Calculated properties

| Crystal | Symmetry | Case | Theory | Remark | Calculated band gap [eV] |
|---|---|---|---|---|---|
| YZn3Ni2 | Cmmm | - | r2SCAN+rVV10 | - | 0.00 |
| AuAgIn3Sn | Pmm2 | at 4.5 GPa | HSE06 hybrid DFT | - | 0.00 |
| Al3N2As | P6_3mc | on the lattice of Ga3N2As | HSE06 hybrid DFT | - | 0.00 |
| NbWS2Te2 | P3m1 | - | vdW-DF-cx+SOC | - | 0.00 |
| NbRu2In | Fm-3m | - | HSE06 hybrid DFT | doubtful | 0.31 |
| NiZrO3 | R-3 | +1% biaxial strain in the (10-10) plane | HSE06 hybrid DFT | doubtful: the k-points may have missed a band edge, or a crossing of bands | 4.76 |
| LiBaBi | P63/mmc | - | HSE06 hybrid DFT | - | 1.14 |
| Sc2GeO5 | Cmc21 | - | HSE12 | - | 5.89 |
| Ti2CuAl | Amm2 | on the lattice of Sc2CuAl | vdW-DF3-opt2 | - | 0.00 |
| SnPt3S8 | C2/m | - | HSE06+D3(BJ) | - | 1.46 |
| Hg3In3As2PSe3 | Cm | +4.5% biaxial strain in the (010) plane, other dimensions held | HISS+SOC | - | 0.25 |
| Ba2OsInO6 | Fm-3m | - | HSEsol | not the ground state | 2.10 |
| La2CdO2 | I4/mmm | - | vdW-DF3-opt1 | - | 0.00 |
| Ca2HfZrSbP3 | Pm | +0.5% biaxial strain in the (001) plane | HSE06 hybrid DFT | - | 0.00 |
| La2NiO2 | I4/mmm | - | HSE12 | - | 0.00 |
| SrCo3Ga2 | P6/mmm | on the lattice of SrIr3Ga2 | HSE06 hybrid DFT | - | 0.00 |